r2SCAN+rVV10 gives an Al atom (bonded to 3 I, and to O of the surface) of intact adsorbed AlI3 on α-cristobalite SiO2(101) with 4.9 single silanols per nm² (coverage 0.61 per nm²) a shortest Al-I bond distance of 2.50 angstrom, a max. Al-I bond distance of 2.54 angstrom, an Al(adsorbate)-O(surface) bond distance of 1.86 angstrom and a vertical position with respect to the top non-H surface atom prior to adsorption of 1.7 angstrom.